At the DFT (r2SCAN) level, Hf3C2 (Fddd) shows an energy of formation of -0.94 eV/atom.